KLu2Sc3Ir4Au2 (P4/mmm) | DFT (r2SCAN) | heat of formation: -0.91 eV per atom
RaBaWO5 (Pnma) | DFT (r2SCAN) | heat of formation: -2.91 eV per atom
Co₁₀AlB₃ (Fm3̄m) | DFT (r2SCAN) | heat of formation: -0.14 eV per atom
Th₂SiC (R3̄m) | r2SCAN+rVV10 | heat of formation: -0.46 eV per atom